DFT results

* Mn₅Li₇O₁₂ (P2/m), ruthenium substituting for manganese (Ru_Mn) (site 1 of 3), sublattice concentration 1/10: DFT-LDA average DOS within approximately ±0.4 eV of the Fermi level 0.298 states/eV per atom, spin polarisation near the Fermi level -90.63 %, cell spin magnetic moment 23 Bohr magnetons, maximum local spin moment 2.341 Bohr magnetons
* D019 yttrium trialuminide (P6₃/mmc): rev-vdW-DF2 average DOS within approximately ±0.4 eV of the Fermi level 0.330 states/eV per atom
* D022 tantalum trialuminide, zirconium substituting for tantalum (Zr_Ta), doped with 20% zirconium: DFT-LDA average DOS within approximately ±0.4 eV of the Fermi level 0.221 states/eV per atom
* AlCuTi₂ (Pmmm), neutral missing copper atom (v_Cu), 32-site supercell: DFT (PBEsol) average DOS within approximately ±0.4 eV of the Fermi level 0.934 states/eV per atom
* Al₃Ag₇ (P-1), zinc substituting for aluminum (Zn_Al) (next to 12 Ag), sublattice concentration 1/9: vdW-DF2 average DOS within approximately ±0.4 eV of the Fermi level 0.280 states/eV per atom
* Hf2WTiO8 (C2), N substituting for O (next to 2 Hf and 1 W), 1 in 24: r2SCAN meta-GGA average DOS within approximately ±0.4 eV of the Fermi level 0.266 states/eV per atom, spin polarisation near the Fermi level 49.24 %, cell spin magnetic moment 2.999 Bohr magnetons, maximum local spin moment 0.751 Bohr magnetons
* Ni₂NbTi (Imma): TM average DOS within approximately ±0.4 eV of the Fermi level 0.761 states/eV per atom
* Pd₄ScBa₂Sb₃ (P-4m2), bismuth substituting for antimony (Bi_Sb) (5-fold site), doped with 6.67% bismuth: r2SCAN-L average DOS within approximately ±0.4 eV of the Fermi level 0.567 states/eV per atom